DFT results

Formula; Case; Method; Remark; ¹¹⁵In quadrupole coupling C_Q (eQV_zz/h) [MHz]; η_Q
amorphous InGaZnO_x (In/Ga/Zn molar ratio 3/1/1); "In atom (bonded to 4 O; 3.68 Å from the defect) at an O vacancy (charge 0; the missing O was bonded to 2 In and 2 Zn; nearest metals Zn at 1.4 Å, Zn at 1.5 Å, In at 2.4 Å, In at 2.6 Å and Zn at 3.6 Å)"; r2SCAN meta-GGA; "such values missed their lab check, which had only other elements; a learned potential made the glass"; -120; 0.71